- GeSi5 [No. 119], uniaxially strained by -1.6% along [001]: B1WC calculated energy band gap 1.00 eV